r²SCAN predicts that NiRbS3U (Cmcm) has a volume per atom of 24.3 Å³/atom.